Computed values

HSE06 gives the (100) surface of SrCu4Ga4 in I4/m (8.3 Å film) (remark: doubtful) a density of states within about 0.2 eV of the Fermi energy of 0.196 states/eV per atom.

WC gives trigonal F6LiPdRb in P312 (remark: without LO-TO splitting) a highest optical phonon frequency at Γ of 604 1/cm.

r2SCAN+D3(BJ)-ATM predicts that a (11-20) slab of rhombohedral GaInO2 in R-3m (film thickness 7.5 Å) (remark: doubtful) has a workfunction of 4.13 eV.

PBEsol predicts that a neutral Pd-site vacancy (site 5 of 5) in tetragonal Pd12Ti3Y in P4/mmm (32-atom supercell) has a density of states within about 0.4 eV of the Fermi energy of 0.270 states/eV per atom.

HSE12s gives a (11-20) slab of trigonal ILaNiO6 in P312 (film thickness 5.2 Å) a net spin moment of 0.22 Bohr magnetons per atom.

r2SCAN+SOC predicts that monoclinic Cu2Pd2Sn in C2/m has a density of states within about 0.2 eV of the Fermi energy of 0.366 states/eV per atom.

PBEsol gives a (100) slab of orthorhombic N4NbTa3 in Imm2 (film thickness 4.4 Å) a density of states within about 0.2 eV of the Fermi energy of 0.913 states/eV per atom.

HSE06 predicts that monoclinic As3PRu2 in Pm (remark: doubtful: the k-points may have missed a band edge, or a crossing of bands) has a computed largest Eg near the Fermi energy of 0.926 eV and a computed E_gap (HOMO-LUMO) of 0.926 eV.

PBEsol gives TiMnTe8 in P422 a crystal density of 6.748 g/cm^3, a lattice parameter a of 6.353 Å and a mean Ti–neighbor distance (8 nearest neighbors) of 2.838 Å.

r2SCAN+SOC predicts that a substitutional Zr impurity at the Ta site in α-CTa2 (substitution level 1/18) has a density of states within about 0.4 eV of the Fermi energy of 0.251 states/eV per atom.

r2SCAN predicts that a neutral Mg-on-Se antisite (5-fold site) in Ba3MgLa3Se8 in R-3m (30-atom cell) has a mean outward displacement of first-shell atoms from the defect site of 0.254 Å and a max. displacement of host atoms of 0.821 Å.

PBEsol gives a (110)-cut slab of AsSn3Te2 (~12 Å thick, indexed on the ordered crystal's axes) a workfunction of 4.42 eV.